transition-state theory on HSE06-D3(BJ)//r2SCAN+rVV10 gives the reaction Ru(tmm)(CO)3 → Ru(tmm)(CO)2* + CO (Ru(tmm)(CO)3 = tricarbonyl(trimethylenemethane)ruthenium) at a full inhibitor layer of (3-aminopropyl)triethoxysilane (bound by APTES + H* → SiC7H18NO2* + C2H6O; 1.4 per nm²), less one molecule per cell, on a-SiO2 with a surface OH coverage of 4.1 per nm² (1.45 nm² cell, gas at 10 Pa) (remark: not checked against measurements; one patch of a glass that a learned potential made; the slab has a lower form; with estimated vibrations) a log10 of the forward rate constant from the adsorbed state (s⁻¹) at 250 °C of -6.0.